At the B3LYP-D4/C-PCM with no outer waters level, aqueous [Sr(C6H5O2)(H2O)7]⁺ (square antiprismatic, singlet, ligand bound by 1 phenolic O, protonated at phenolic O; ligand, in any protonation state: catecholate) shows a bond length from Sr to the ligand's phenolic O of 2.543 Å, a shortest bond length from Sr to water of 2.616 Å and a longest bond length from Sr to water of 2.703 Å.